| formula | space group | case | functional | remark | result | measured |
|---|---|---|---|---|---|---|
| Zr5NiZn4 | #123 | -0.8% (001) biaxial strain | r2SCAN | doubtful: the average over energy may be far from the value at the Fermi level itself, and can even change the other way | mean density of states in a window of roughly ±0.2 eV centred on EF 0.726 states/eV per atom | - |
| Hg2Al3 | #164 | - | optB86b-vdW | - | mean density of states in a window of roughly ±0.2 eV centred on EF 0.362 states/eV per atom | - |
| In4Bi | #64 | - | r2SCAN | doubtful | mean density of states in a window of roughly ±0.2 eV centred on EF 0.426 states/eV per atom | - |
| GaBSi4Sb2 | #82 | - | r2SCAN | - | mean density of states in a window of roughly ±0.2 eV centred on EF 0.030 states/eV per atom | - |
| Ti4Ru5Al | #123 | -2.4% uniaxial strain parallel to [100] | OFR2 | - | mean density of states in a window of roughly ±0.2 eV centred on EF 0.241 states/eV per atom | - |
| AuZn5 | #216 | - | AM05 | - | mean density of states in a window of roughly ±0.2 eV centred on EF 0.331 states/eV per atom; ΔE (vs. Cmmm phase) 68.10 meV/atom | - |
| Sc2YSe | #160 | - | PBEsol | - | mean density of states in a window of roughly ±0.2 eV centred on EF 1.215 states/eV per atom; avg. Fermi velocity vF 1.413 10⁵ m/s | - |
| MnRhCoGe | F-43m | -1% uniaxial strain along [111] | r2SCAN | - | mean density of states in a window of roughly ±0.2 eV centred on EF 0.264 states/eV per atom; avg. Fermi velocity vF 6.606 10⁵ m/s; spin polarisation in the vicinity of the Fermi level 73.07 %; largest local magnetic moment (spin contribution) 3.598 Bohr magnetons; M_orb for the most magnetic atomic species 0.016 Bohr magnetons; elastic strain energy 1.164 meV/atom | - |
| Ti3FeAl4 | #123 | fixed Mn3FeAl4 cell | TASK | - | mean density of states in a window of roughly ±0.2 eV centred on EF 0.682 states/eV per atom | - |
| La2Pt2Pd4B | #139 | +2% biaxial strain in (001), no Poisson relaxation | r2SCAN | - | mean density of states in a window of roughly ±0.2 eV centred on EF 0.443 states/eV per atom; elastic strain energy 12.21 meV/atom; average in-plane stress (σxx + σyy)/2 (tensile > 0) 5.277 GPa | - |
| Co2AgSb4 | #166 | - | OFR2 | - | mean density of states in a window of roughly ±0.2 eV centred on EF 0.454 states/eV per atom | - |
| AuIn2SnBi | P3m1 | +3% biaxial strain in the (0001) plane | PBEsol | - | mean density of states in a window of roughly ±0.2 eV centred on EF 0.452 states/eV per atom; average in-plane stress (σxx + σyy)/2 (tensile > 0) 1.467 GPa | - |
| Ca2Ir4ZnSi3 | P-4m2 | on the lattice of Ca2Ir4ZnGe3 | BLYP | - | mean density of states in a window of roughly ±0.2 eV centred on EF 0.339 states/eV per atom | - |
| CuNb | #221 | fixed CuZr cell | PBEsol | - | mean density of states in a window of roughly ±0.2 eV centred on EF 0.770 states/eV per atom; avg. Fermi velocity vF 3.526 10⁵ m/s | - |
| Ca6Y2O | #225 | fixed Ca6Sc2O cell | PBEsol | - | mean density of states in a window of roughly ±0.2 eV centred on EF 1.645 states/eV per atom | - |
| Bi2Te3-type In2Te3 | #166 | at p = 0.5 GPa | r2SCAN+D3(BJ) | - | mean density of states in a window of roughly ±0.2 eV centred on EF 0.220 states/eV per atom | - |
| delafossite PdCoO2 | #166 | - | N12 | - | mean density of states in a window of roughly ±0.2 eV centred on EF 0.194 states/eV per atom; avg. Fermi velocity vF 4.407 10⁵ m/s | - |
| SbAlPAs | #109 | - | LDA | - | mean density of states in a window of roughly ±0.2 eV centred on EF 0.337 states/eV per atom | - |
| NbAu2Zn | #225 | fixed NbRh2Zn cell | vdW-DF2 | - | mean density of states in a window of roughly ±0.2 eV centred on EF 0.628 states/eV per atom; avg. Fermi velocity vF 4.194 10⁵ m/s | - |
| perovskite SrFeO3 | - | +1% (111) biaxial strain | PBEsol | - | mean density of states in a window of roughly ±0.2 eV centred on EF 0.227 states/eV per atom; spin polarisation in the vicinity of the Fermi level -29.45 %; largest local magnetic moment (spin contribution) 2.793 Bohr magnetons; elastic strain energy 2.203 meV/atom; average in-plane stress (σxx + σyy)/2 (tensile > 0) 3.533 GPa | unstrained SrFeO3 (cubic perovskite, Pm-3m): ordered moment 2.7 μB (for Fe, 77 K, stoichiometric, helical order) |
| MnCo2Pb | #225 | +0.75% uniaxial strain parallel to [001] | PBEsol | - | mean density of states in a window of roughly ±0.2 eV centred on EF 0.404 states/eV per atom; avg. Fermi velocity vF 4.929 10⁵ m/s; largest local magnetic moment (spin contribution) 3.189 Bohr magnetons; elastic strain energy 0.256 meV/atom; uniaxial stress (tension positive) 0.790 GPa | - |
| Ca2SnS2Se2 | #139 | - | PBEsol | - | mean density of states in a window of roughly ±0.2 eV centred on EF 0.405 states/eV per atom | - |
| NbRuCu4 | #216 | - | BLYP | - | mean density of states in a window of roughly ±0.2 eV centred on EF 0.688 states/eV per atom | - |
| RePd6Au2 | C2/m | +1% biaxial strain in the (010) plane, other dimensions held | PBEsol | - | mean density of states in a window of roughly ±0.2 eV centred on EF 1.167 states/eV per atom; elastic strain energy 4.242 meV/atom; average in-plane stress (σxx + σyy)/2 (tensile > 0) 4.376 GPa | - |
| InGaSb2 | P4/mmm | +3% uniaxial strain along [110], other dimensions held | LDA | - | mean density of states in a window of roughly ±0.2 eV centred on EF 0.619 states/eV per atom; avg. Fermi velocity vF 8.325 10⁵ m/s; elastic strain energy 8.335 meV/atom; uniaxial stress (tension positive) 3.158 GPa | - |
| Mo2Al3 | #139 | -2.4% (001) biaxial strain | r2SCAN | - | mean density of states in a window of roughly ±0.2 eV centred on EF 0.543 states/eV per atom; average in-plane stress (σxx + σyy)/2 (tensile > 0) -5.478 GPa | - |
| La2Sc2HfZrPt4 | #21 | - | HSE06 | - | mean density of states in a window of roughly ±0.2 eV centred on EF 0.632 states/eV per atom | - |
| ScHfIn | P4/nmm | - | WC | - | mean density of states in a window of roughly ±0.2 eV centred on EF 0.886 states/eV per atom | - |
| VRh | Cmmm | -1% biaxial strain in the (001) plane | r2SCAN | - | mean density of states in a window of roughly ±0.2 eV centred on EF 0.559 states/eV per atom; avg. Fermi velocity vF 3.139 10⁵ m/s; elastic strain energy 4.284 meV/atom; average in-plane stress (σxx + σyy)/2 (tensile > 0) -5.054 GPa | - |
| Y2Zn2In | #127 | - | PBEsol | doubtful | mean density of states in a window of roughly ±0.2 eV centred on EF 0.768 states/eV per atom | - |
| Sn2GeTe6 | R-3 | - | rev-vdW-DF2 | doubtful | mean density of states in a window of roughly ±0.2 eV centred on EF 0.553 states/eV per atom | - |
| ZnRhH6 | #148 | - | AM05 | - | mean density of states in a window of roughly ±0.2 eV centred on EF 0.105 states/eV per atom | - |